Simulation summary

- triclinic ordered GeSe<sub>0.25</sub>S<sub>0.75</sub> (#2), I incorporated on the S sublattice, chemically ordered alloy, 2i site, 3 Ge neighbors, mean bond length 2.43 Å: HSE06 hybrid DFT shortest I–Ge bond length, q = +1 2.80 Å, distance of the I atom from the lattice site, charge +1 0.13 Å, shortest I–Ge bond length, q = 0 2.83 Å, distance of the I atom from the lattice site, charge 0 0.14 Å
- alpha-GeSe (#62), I incorporated on the Se sublattice: HSE06 hybrid DFT (remark: this charge state isn't settled) shortest I–Ge bond length, q = +1 2.80 Å, distance of the I atom from the lattice site, charge +1 0.06 Å, shortest I–Ge bond length, q = -1 2.74 Å, distance of the I atom from the lattice site, charge -1 0.04 Å